compound  system  method  remark  initial-state oxygen 1s core-electron binding energy minus its mean value in the film without defects [eV]  ΔEB(O 1s, initial state) with respect to the same site in the defect-free cell [eV]
a-InGaZnO4 (cooling rate 3 K/ps)  O atom (bonded to 2 In and 2 Zn; 3.47 Å from the defect) at an O vacancy (charge +2; the missing O was bonded to 2 Ga and 1 Zn; nearest metals Ga at 1.9 Å, Zn at 1.9 Å, Ga at 2.0 Å, Zn at 3.2 Å and Zn at 3.3 Å)  r²SCAN  not checked against measurements; a learned potential made the glass; without the cell's charged background, about 0.2 eV higher per unit of positive charge; with the core hole its sign may differ  0.33  0.12